DFT results

Formula, Symmetry, Functional, Result
MgHfBi, P4/nmm, DFT-r2SCAN, N(EF) with SOC 0.28 per eV per atom
ZrTi2AuN, P4/mmm, DFT-r2SCAN, N(EF) with SOC 0.48 per eV per atom
orthorhombic Sr₃Ag₃Au₈, "Immm, No. 71", DFT-r2SCAN, N(EF) with SOC 0.28 per eV per atom
tetragonal La₂NiAu₃Sn₄, "P-4m2, No. 115", DFT-r2SCAN, N(EF) with SOC 0.50 per eV per atom
orthorhombic AuSbSe, "Pmn2₁, No. 31", r²SCAN+rVV10, N(EF) with SOC 0.19 per eV per atom
monoclinic Tl₂PaZr₂Se₆, "C2/m, No. 12", r²SCAN+rVV10, N(EF) with SOC 0.33 per eV per atom
monoclinic Na₂PuSnSe₄, "P2/m, No. 10", r²SCAN+rVV10, N(EF) with SOC 0.65 per eV per atom
orthorhombic La₃Pd₂Au₉, "Immm, No. 71", DFT-r2SCAN, N(EF) with SOC 0.34 per eV per atom
tetragonal MgPt₂, "I4₁/amd, No. 141", DFT-r2SCAN, N(EF) with SOC 0.39 per eV per atom; cohesion energy calculated with SO coupling 4.69 eV per atom
tetragonal Zr₅Fe₄Ir, "P4/mmm, No. 123", DFT-r2SCAN, N(EF) with SOC 0.73 per eV per atom; cohesion energy calculated with SO coupling 5.50 eV per atom
tetragonal La₂FeAuN, "P4/mmm, No. 123", DFT-r2SCAN, N(EF) with SOC 0.56 per eV per atom
triclinic Ti₂Ta₄V, "P-1, No. 2", DFT-r2SCAN, N(EF) with SOC 1.15 per eV per atom; cohesion energy calculated with SO coupling 6.24 eV per atom
tetragonal MgAgSn, "I4/mmm, No. 139", DFT-r2SCAN, N(EF) with SOC 0.32 per eV per atom
monoclinic Pd₇Pt₃Cu₂, "P2/m, No. 10", DFT-r2SCAN, N(EF) with SOC 1.36 per eV per atom
tetragonal Hf₂AuGa₂, "P4/mbm, No. 127", DFT-r2SCAN, N(EF) with SOC 0.25 per eV per atom
monoclinic Th₂Fe₂Sn₂C, "C2/m, No. 12", DFT-r2SCAN, N(EF) with SOC 0.32 per eV per atom
Ba2AuIn2, Amm2, DFT-r2SCAN, N(EF) with SOC 0.58 per eV per atom
orthorhombic HfNi₂B₄, "Immm, No. 71", DFT-r2SCAN, N(EF) with SOC 0.40 per eV per atom; cohesion energy calculated with SO coupling 6.20 eV per atom
orthorhombic FePt₅Ga₂, "Cmmm, No. 65", DFT-r2SCAN, N(EF) with SOC 0.30 per eV per atom
AcNiSb, P63/mmc, r²SCAN+rVV10, N(EF) with SOC 0.34 per eV per atom
monoclinic Co₂Rh₂Pt, "C2/m, No. 12", DFT-r2SCAN, N(EF) with SOC 0.96 per eV per atom; cohesion energy calculated with SO coupling 5.00 eV per atom
LaTaSn, P4/nmm, DFT-r2SCAN, N(EF) with SOC 0.40 per eV per atom
tetragonal Nb₂Co₂Ir, "P4/mbm, No. 127", DFT-r2SCAN, N(EF) with SOC 0.43 per eV per atom; cohesion energy calculated with SO coupling 5.93 eV per atom
tetragonal CoRuIr₂, "P4/mmm, No. 123", DFT-r2SCAN, N(EF) with SOC 0.91 per eV per atom; cohesion energy calculated with SO coupling 5.87 eV per atom
monoclinic FrCr₅Te₈, "C2/m, No. 12", r²SCAN+rVV10, N(EF) with SOC 0.23 per eV per atom
trigonal K₃Li₂TlF₉, "P-3m1, No. 164", DFT-r2SCAN, N(EF) with SOC 0.51 per eV per atom
orthorhombic Pd₆Au₅Te, "Immm, No. 71", DFT-r2SCAN, N(EF) with SOC 0.34 per eV per atom
hexagonal LaIrGa, "P-62m, No. 189", DFT-r2SCAN, N(EF) with SOC 0.84 per eV per atom
monoclinic TaNb₄Al, "C2/m, No. 12", DFT-r2SCAN, N(EF) with SOC 0.74 per eV per atom; cohesion energy calculated with SO coupling 6.17 eV per atom
rhombohedral Mn₆TaO₁₂, "R-3, No. 148", r²SCAN+U, N(EF) with SOC 0.19 per eV per atom
orthorhombic Ta₄Ge₂C, "Pbam, No. 55", DFT-r2SCAN, N(EF) with SOC 0.34 per eV per atom
orthorhombic ZrSnSe₄, "Pmn2₁, No. 31", r²SCAN+rVV10, N(EF) with SOC 0.18 per eV per atom